DFT results

When HfRh3Zn2 [P-3m1] is calculated with r²SCAN, the avg. Bader vol. (Hf) is 11.9 Å³, the avg. Bader vol. (Rh) is 17.5 Å³ and the avg. Bader vol. (Zn) is 11.3 Å³. When C28H18N6O10Zn2 [P-1] is calculated with r2SCAN+rVV10, the avg. Bader vol. (Zn) is 10.5 Å³, the avg. Bader vol. (C) is 9.2 Å³, the avg. Bader vol. (O) is 15.9 Å³, the avg. Bader vol. (N) is 13.3 Å³ and the avg. Bader vol. (H) is 5.8 Å³.